Formula; Space group; Functional; Conduction-band density of states effective mass [m0]; Smallest principal value of the conduction-band effective mass tensor [m0]; Largest principal value of the conduction-band effective mass tensor [m0]; Vertical energy gap from the conduction band edge to the next band up [eV]; Density of states effective mass of holes mdh [m0]; Minimum eigenvalue of the hole effective-mass tensor [m0]
KCuAl2SeS3; Ama2; r2SCAN+rVV10; 0.31; 0.28; 0.36; 0.40; 2.50; 0.32
Li8CuN3; P6/mmm; r2SCAN+rVV10; 0.72; 0.23; 0.34; 1.68; 2.46; 0.52